Simulation summary

amorphous Si40O70 cell representing SiOₓ at x = 1.75, one He atom / r2SCAN on r2SCAN+rVV10 geometries (remark: not checked against measurements; the glass is a bond-switching model; in some cells a structure isn't fully relaxed) / solution energy at the lowest site (from the free gas, negative if bound, median over 5 cells) -0.01 eV
zinc selenide ZnSe, Pd interstitial, in the growth that favours it most, with chemical potentials relative to the elements of -0.17 eV for Pd / r2SCAN with HSE06 band edges (remark: a lower state may be missing; not checked against measurements) / formation energy with Fermi level at valence band top (charge +2) 0.95 eV / formation energy with Fermi level at valence band top (charge +1) 0.96 eV / formation energy with Fermi level at valence band top (charge 0) 1.76 eV / formation energy with Fermi level in mid gap 1.76 eV
bilayer of GaSe-type Ga2SSe (Se-Ga-Ga-S from the bottom) on PtSe2 sliding from AbC AbbA to AbC BccB stacking, sites lettered from the bottom, anions in capitals, strained to a common lattice / r2SCAN+rVV10 (remark: not checked against measurements; the shear stress is rough) / peak interlayer shear stress (out of AbC BccB stacking) 303 MPa
the reaction CH3OH* → CH2OH* + H* on Ru(10-15) precovered with 1.2 dmbd per nm², 1.69 nm² cell, dmbd: 2,3-dimethylbutadiene / rev-vdW-DF2 / C-H distance in the transition state (breaking bond) 1.44 Å / magnitude of the transition state's imaginary frequency (rigid slab) 841 cm-1 / net Bader charge on the adsorbate in the transition state -0.14 e / zero-point correction to the forward barrier -0.16 eV
OH-terminated m-HfO2(-111) (terminal OH: 2.3 nm⁻², bridging OH: 2.3 nm⁻²), N atom (in C9H16HfN2; bonded to 2 C and Hf, and to Hf of the surface; N-C 1.38 to 1.47 Å, N-Hf 2.30 Å, N-surface Hf 2.37 Å) of the adsorbed product of the step O-Hf(C5H5)(NMe2)2* + O → O-Hf(C5H5)(NMe2)(NMeCH2)* + OH (earlier: HfCp(NMe2)3 binds at O-H and loses NMe2 as HNMe2), coverage 0.76 per nm² / r2SCAN ΔSCF on r2SCAN+rVV10 geometries (remark: not checked against measurements; the product may have lower forms) / core-level N 1s binding-energy shift (relative to N bonded to 2 C and Hf in gaseous HfCp(NMe2)3, a mean over 3 such atoms) 0.67 eV / initial-state part of the N 1s shift (relative to N bonded to 2 C and Hf in gaseous HfCp(NMe2)3, a mean over 3 such atoms) 1.84 eV / final-state (screening) part of the N 1s shift (relative to N bonded to 2 C and Hf in gaseous HfCp(NMe2)3, a mean over 3 such atoms) -1.17 eV
Ni(111) (clean surface), ordered monolayer of the thiol C12H10S (R-SH → RS* + ½ H2, R = biphenyl-4-yl), 3.85 molecules per nm², 2 per cell / optB88-vdW on rev-vdW-DF2 geometries (remark: not checked against measurements) / reaction energy per molecule (from the uncoated surface and the gas, negative if favourable) -2.52 eV
gaseous HfCp2Me, name: bis(cyclopentadienyl)(methyl)hafnium / binary-encounter-Bethe (BEB) theory on G0W0 levels//ωB97X-D3(BJ) (remark: not checked against measurements) / electron-impact ionization rate coefficient (Maxwellian electrons, kT = 2 eV) 2.9e-15 m³/s / electron-impact ionization rate coefficient (Maxwellian electrons, kT = 3 eV) 1.4e-14 m³/s / electron-impact ionization rate coefficient (Maxwellian electrons, kT = 5 eV) 6.5e-14 m³/s / electron-impact ionization rate coefficient (Maxwellian electrons, kT = 10 eV) 2.7e-13 m³/s
amorphous Ga-Zn-O with Ga:Zn = 5:1, 12 O atoms (those within 4 Å of the defect) at interstitial H (charge -1; as H on metal; nearest metals Ga at 1.5 Å, Zn at 2.2 Å, Ga at 2.7 Å, Ga at 3.0 Å and Ga at 3.3 Å) / r²SCAN (remark: not checked against measurements; a learned potential made the glass; usually not the lowest form at this charge; includes a lasting rearrangement of the glass; without the cell's charged background, about 0.2 eV higher per unit of positive charge) / mean initial-state O 1s binding-energy shift (relative to the same atoms without the defect) -0.01 eV
wurtzite GaN in P63mc, W on Ga's site, charge +1, spin 1, about C3v symmetry, nucleus: W with 4 N at 1.98 to 2.03 Å, part of the defect and with the most spin / PBEsol on HSE06 geometries (remark: transition-metal guests' couplings missed their lab check; the orbital term is left out, and may be large; the isotropic part lacks core polarization) / axial ¹⁸³W hyperfine coupling b (A∥ = a + 2b) 5.25 MHz
pristine AlN(10-10), ordered monolayer of the thiol C11H24S (R-SH → RS* + H*, R = undecyl, H* on a surface anion), 4.32 molecules per nm², 2 per cell / rev-vdW-DF2 (remark: this kind of calculation missed its lab check; such changes were mostly too negative) / change in work function on coating (the step in the vacuum level, with no band bending) -0.47 eV
amorphous LaAlO3 with one added Ti atom, charge +4, mean over cells / r²SCAN (remark: not checked against measurements; a learned potential made the glass; a lower path may be missing) / barrier to migrate 10 Å from its lowest site 4.15 eV
interstitial oxygen near the interface between amorphous HfO2 and the underlying amorphous InGaZnO4, 5.5 Å into the amorphous HfO2 from interface 2, bonded to 2 Hf + 1 O at charge +2, bonded to 3 Hf at charge -2 / HSE06 (remark: one site in one model; its depth differs with its charge; this method missed its lab check) / isotropic O-17 hyperfine coupling of the atom with the most spin (charge state -1) -56.8 MHz
gaseous MoHCpBr(CO)(NO) / ωB97X-D3(BJ) / dipole moment 5.20 D
TiO2 in the rutile structure with Ti partially replaced by B and Ta (1 and 1, respectively, in 16 formula units), lowest arrangement found, stress-free, space group P1, the ideal rutile cell's axes a ≤ b / PBEsol on r2SCAN+rVV10 geometries (remark: this method missed its lab check; the rutile cell can't hold a distortion that may lower it) / optical permittivity along a 6.71 / optical permittivity along b 6.78 / optical permittivity along c 7.88
C(100)-(2×1):H diamond with one H per dimer C, etch step (*C)2(*CH)CH + NF2(g) → (*C)2(*CH)C• + NHF2(g) (NF2• taking H), 1.01 nm² cell / r2SCAN+rVV10 (remark: charges from the smooth valence density) / Bader charge of the reacting C atom at the transition state -0.14 e / Bader charge of the reacting H atom at the transition state 0.39 e / Bader charge of the reacting N atom at the transition state 0.24 e
second transition state in the aqueous cleavage of the Si-C bond of SiF3-C6H5 (a cluster model of a low-k film, as made or after a plasma) by HF, 3 further explicit waters, etchant at 1 mol/L, associative path; at this point: Si-C breaks and 2 H transfers / B3LYP-D4/C-PCM / Si-C distance (bond to the leaving group) 1.948 Å / magnitude of the imaginary frequency 466 cm-1